Q: What does PW91 give for tetragonal LaYV2O8 in I-4m2?
A: The YVO4–LaVO4 mixing energy (I41/amd endmembers as reference) is 15.29 meV per atom.